formula; symmetry; case; theory; remark; conduction band minimum below the vacuum level [eV]
AgSbS2; Pnma; (100) surface, 12.4 Å film; HISS; -; 4.81
InLi2RbCl6; R-3, No. 148; (11-20) face, 9.6 Å thick layer; r2SCAN meta-GGA; -; 3.80
Y2CF2; -; film with its surfaces parallel to the (11-20) planes, ~7 Å thick, indexed on the ordered crystal's axes, outermost Y replaced by Bi; HSEsol; -; 2.67
CmCl3; P6_3/m, No. 176; (10-10) face, 19.1 Å thick layer; HSE06 hybrid DFT; -; 3.16
GaAuSe2; Pna2_1, No. 33; (010) face, 4.3 Å thick layer; v2-sregTM; -; 3.87
ScRbCs2F6; -; film with its surfaces parallel to the (110) planes, ~13 Å thick, indexed on the ordered crystal's axes, outermost F replaced by Cl; HSE06 hybrid DFT; -; 2.07
Pt2ZrS2Se4; Cm, No. 8; free-standing 2D crystal, 2-layer; r2SCAN+rVV10; doubtful; 4.93
Ra2AsI; R-3m; (11-20) surface, 4.9 Å film; HSE06 hybrid DFT; -; 1.78
Pb3Sn2S4Se; I4mm; (100) surface, 8.3 Å film; DFT-LDA; -; 3.85
CdAg2SiS2Se2; Fmm2, No. 42; (110) face, 11.3 Å thick layer; HSE06 hybrid DFT; -; 4.66
BNbO4; F-43m, No. 216; (110) face, 13.4 Å thick layer; HSE06 hybrid DFT; -; 4.45
BaIrAlO6; P312; (11-20) surface, 5.1 Å film; HSE06 hybrid DFT; -; 4.78
Ca2SnO4 (calcium orthostannate); Pbam, No. 55; (100) face, 8.6 Å thick layer; optB88-vdW; -; 3.94
GaInNAs; Pmc2_1, No. 26; (110) face, 13.2 Å thick layer; GGA-PBEsol; -; 4.68
ScTaO4 (scandium tantalate); Pmn2_1, No. 31; (100) face, 7.8 Å thick layer; DFT-LDA; -; 3.23
In2BiSbTe6; Pm, No. 6; free-standing 2D crystal, 2-layer; PBEsol+D3; doubtful; 4.52
ScSbSeTe2; C2/m, No. 12; free-standing 2D crystal, 1 ML; MS1; -; 4.13
Ge6SiC; R3m, No. 160; (11-20) face, 3.8 Å thick layer; HISS; doubtful: this k-mesh is coarse for a metal; 4.28
Ba2HoNbO6; Fm-3m; (110) surface, 5.9 Å film; HSE06 hybrid DFT; -; 2.42
Ga3N2P; Imm2, No. 44; (100) face, 5.1 Å thick layer; BEEF-vdW; -; 4.41
Al5P2As2Sb; Cm, No. 8; (010) face, 4.0 Å thick layer; BEEF-vdW; -; 3.81
Li4UO5; I4/m; (110) surface, 4.7 Å film; sX-LDA; -; 2.76
Rb2SrSn2Se4; C2/m; (010) surface, 8.4 Å film; GGA-PBEsol; -; 2.76
Cu2BaSe2; Pnma, No. 62; (001) face, 5.3 Å thick layer; GGA-PBEsol; -; 2.91
Ca2MgWN4; Pmn21; (110) surface, 9.5 Å film; GGA-PBEsol; -; 1.51
K2HgTe2; C2/m; (001) surface, 8.4 Å film; HSE06 hybrid DFT; -; 1.87
Sn2ZrS2Se4; C2/m, No. 12; free-standing 2D crystal, 2-layer; r2SCAN+D3(BJ); -; 5.64
AlB3P2As2; P3m1, No. 156; (11-20) face, 5.1 Å thick layer; vdW-DF; -; 5.24
pseudo-scheelite CsO4I; -; (001) face, 21.6 Å thick layer; GGA-PBEsol; -; 4.70
Bi2In3SbTe9; Cm; sheet, 2 layers; DFT-LDA; doubtful; 5.19
rock-salt SrS; Fm-3m; (110) surface, 6.3 Å film; TASK; -; 0.53
Ra2TeF2; I4/mmm, No. 139; (100) face, 4.4 Å thick layer; r2SCAN+D3(BJ)-ATM; -; 1.27